Formula & Symmetry & Case & Method & Remark & Result \\
\hline
HgMgSe2 & P3m1 & - & PET-MAD-S 1.6 (machine-learned potential) & - & lowest Γ-point phonon frequency excluding acoustic modes (imaginary reported as negative) 40.66 cm-1 \\
VTa$_{2}$N$_{3}$ & R32 & - & SevenNet-l3i5 (machine-learned potential) & - & lowest Γ-point phonon frequency excluding acoustic modes (imaginary reported as negative) 133.1 cm-1 \\
Ag$_{2}$Sc & I4/mmm & - & PBEsol & - & lowest Γ-point phonon frequency excluding acoustic modes (imaginary reported as negative) 130.0 cm-1 \\
anti-CdCl2-type cesium oxide & R$\bar{3}$m & (0001) plane strained biaxially by -2.25% & revPBE+D3(BJ) & - & lowest Γ-point phonon frequency excluding acoustic modes (imaginary reported as negative) 51.23 cm-1 \\
WTaAl10 & P312 & - & SevenNet-l3i5 (machine-learned potential) & - & lowest Γ-point phonon frequency excluding acoustic modes (imaginary reported as negative) 75.20 cm-1 \\
GaAl3P2As2 & Pm & +1.6% uniaxial strain along [001] & PBEsol & - & lowest Γ-point phonon frequency excluding acoustic modes (imaginary reported as negative) 71.34 cm-1 \\
YScLa$_{2}$O$_{6}$ & P4/mmm & - & MACE-MPA-0 (machine-learned potential) & - & lowest Γ-point phonon frequency excluding acoustic modes (imaginary reported as negative) -238.6 cm-1 \\
NbZr$_{2}$HfO$_{8}$ & Pmm2 & - & MACE-MPA-0 (machine-learned potential) & - & lowest Γ-point phonon frequency excluding acoustic modes (imaginary reported as negative) -53.45 cm-1 \\
L12 FePd$_{3}$ & Pm$\bar{3}$m & - & PBEsol & - & lowest Γ-point phonon frequency excluding acoustic modes (imaginary reported as negative) 135.3 cm-1 \\
zinc-blende FeN & F-43m & +1.6% uniaxial strain along [110] & PET-OMat-S (machine-learned potential) & - & lowest Γ-point phonon frequency excluding acoustic modes (imaginary reported as negative) 601.2 cm-1 \\
ZnPbTe$_{2}$ & P3m1 & - & rVV10 & - & lowest Γ-point phonon frequency excluding acoustic modes (imaginary reported as negative) 16.27 cm-1 \\
ordered Cd$_{0.25}$Hg$_{0.25}$Zn$_{0.5}$S & P3m1 & (10$\bar{1}$0) plane strained biaxially by -1% & Stillinger-Weber (force field) & - & lowest Γ-point phonon frequency excluding acoustic modes (imaginary reported as negative) 49.69 cm-1 \\
CaH$_{2}$O$_{2}$ & - & 2D form & r²SCAN & - & lowest Γ-point phonon frequency excluding acoustic modes (imaginary reported as negative) 248.9 cm-1 \\
GaYO$_{3}$ & R32 & using the YAlO$_{3}$ cell parameters & SevenNet-l3i5+D3(BJ) (machine-learned potential) & - & lowest Γ-point phonon frequency excluding acoustic modes (imaginary reported as negative) 136.7 cm-1 \\
orthorhombic CaCl2 & Pnnm & - & WC & - & lowest Γ-point phonon frequency excluding acoustic modes (imaginary reported as negative) 38.69 cm-1 \\
Si$_{2}$CGe & I$\bar{4}$2d & (100) plane strained biaxially by -0.75% & PET-OMat-S (machine-learned potential) & - & lowest Γ-point phonon frequency excluding acoustic modes (imaginary reported as negative) 146.9 cm-1 \\
TiMg$_{2}$GeS$_{6}$ & R3 & - & MACE-MPA-0 (machine-learned potential) & - & lowest Γ-point phonon frequency excluding acoustic modes (imaginary reported as negative) 69.91 cm-1 \\
copper(I) iodide-V & - & [110] axis strained uniaxially by -1% & r2SCAN+rVV10 & - & lowest Γ-point phonon frequency excluding acoustic modes (imaginary reported as negative) -31.22 cm-1 \\
MoW$_{2}$Se$_{9}$ & Cmmm & - & PET-MAD-S 1.6 (machine-learned potential) & - & lowest Γ-point phonon frequency excluding acoustic modes (imaginary reported as negative) -79.93 cm-1 \\
TaAs (tantalum arsenide) & I4$_{1}$md & - & MACE-MPA-0 (machine-learned potential) & - & lowest Γ-point phonon frequency excluding acoustic modes (imaginary reported as negative) 112.5 cm-1 \\
ordered Cd$_{0.75}$Zn$_{0.25}$S$_{0.5}$Se$_{0.5}$ & Cmm2 & - & r²SCAN & - & lowest Γ-point phonon frequency excluding acoustic modes (imaginary reported as negative) 47.25 cm-1; average electronic part of the relative permittivity 6.030; mean long-wavelength refractive index 2.456 \\
ZnHgCdS$_{3}$ & P3m1 & - & PBE & doubtful: the pseudopotential, basis or grid may have caused an error & lowest Γ-point phonon frequency excluding acoustic modes (imaginary reported as negative) 30.14 cm-1 \\
HfTiN2 & P-3m1 & - & PET-OMat-S (machine-learned potential) & - & lowest Γ-point phonon frequency excluding acoustic modes (imaginary reported as negative) 140.6 cm-1 \\
PbHg$_{2}$S$_{2}$Se & I$\bar{4}$m2 & - & PBE & - & lowest Γ-point phonon frequency excluding acoustic modes (imaginary reported as negative) 11.25 cm-1 \\
ScBN$_{2}$ & P3m1 & - & MACE-MPA-0 (machine-learned potential) & - & lowest Γ-point phonon frequency excluding acoustic modes (imaginary reported as negative) 209.8 cm-1 \\
hcp Ru & P63/mmc & -0.5% biaxial strain in the (0001) plane & GFN1-xTB (tight binding) & - & lowest Γ-point phonon frequency excluding acoustic modes (imaginary reported as negative) 158.8 cm-1 \\
rutile tungsten dioxide & P4$_{2}$/mnm & - & r²SCAN & - & lowest Γ-point phonon frequency excluding acoustic modes (imaginary reported as negative) 132.2 cm-1 \\
ordered Ga$_{0.5}$Al$_{0.5}$P & P3m1 & [0001] axis strained uniaxially by +0.8% & r²SCAN & - & lowest Γ-point phonon frequency excluding acoustic modes (imaginary reported as negative) 99.10 cm-1 \\
AgCu3Ni2Sn2 & Pmm2 & - & PET-OMat-S (machine-learned potential) & - & lowest Γ-point phonon frequency excluding acoustic modes (imaginary reported as negative) 78.37 cm-1 \\
Mg$_{2}$RbAsSe & I$\bar{4}$m2 & -1.5% biaxial strain parallel to (001), zero out-of-plane strain & PET-OMAD-S+D3(BJ) (machine-learned potential) & - & lowest Γ-point phonon frequency excluding acoustic modes (imaginary reported as negative) 19.50 cm-1 \\
ordered W$_{0.5}$Mo$_{0.5}$Se$_{2}$ & - & 2D form, strained +3% along both in-plane axes & r²SCAN & - & lowest Γ-point phonon frequency excluding acoustic modes (imaginary reported as negative) 97.67 cm-1 \\
Ni$_{3}$LaB$_{2}$ & P6/mmm & - & MACE-MPA-0 (machine-learned potential) & - & lowest Γ-point phonon frequency excluding acoustic modes (imaginary reported as negative) 113.1 cm-1 \\